Computed values

Formula, Space group, System, Functional, Remark, Result
rutile titania, -, "Mo_Ti, M_tot = 1 μ_B at q = +1, M_tot = 2 μ_B at q = 0", HISS, depends on the cell's size; this method missed its lab check, (1+/0) CTL above the VBM 2.83 eV; (1+/0) CTL below the CBM 1.33 eV
trigonal LN, -, Pd_Nb, r2SCAN with HSE06 band edges, less sure for a partly filled d or f shell; the host's gap is unsure, (3−/4−) CTL above the VBM 4.42 eV; (3−/4−) CTL below the CBM 0.61 eV
ordered Hf0.5Zr0.5O2, #7, "Ta_Hf–Al_Zr complex, ordered phase of the alloy, minimum-energy defect configuration at each q", HSE, its two charges lie on unlike sites or axes; not checked against measurements, (0/1−) CTL above the VBM 4.94 eV; ∂(ε(0/-1) − E_VBM)/∂P 7 meV/GPa; pressure derivative of the (0/-1) level depth below the conduction-band minimum 4 meV/GPa
c-silicon, -, "N_i–As_Si complex, M_tot = 1 μ_B at q = +1, M_tot = 0 μ_B at q = 0", DD-r2SCAN, one charge is never the lowest (negative U), (1+/0) CTL above the VBM 0.09 eV; (1+/0) CTL below the CBM 1.06 eV